Calculated properties

cubic perovskite lanthanum aluminum oxide, +2% (111) biaxial strain, out-of-plane dimension fixed | PBE+D4 | E_strain: 12.48 meV per atom | mean biaxial stress (tension positive): 9.189 GPa
AlGa2N3 (P3m1), +6.75% [1-100]/[0001] shear strain | PET-OMat-S (machine-learned potential) | E_strain: 16.46 meV per atom | shear stress: 6.911 GPa
ordered Ga0.2Al0.8As (Imm2), uniaxial [001] strain of +1%, laterally clamped | DFT-PBE | E_strain: 0.763 meV per atom | tension-positive uniaxial stress: 1.023 GPa
α-gallia, ε_[11-20] = -1.2%, uniaxial | PET-OMAD-S (machine-learned potential) | E_strain: 1.202 meV per atom | tension-positive uniaxial stress: -3.282 GPa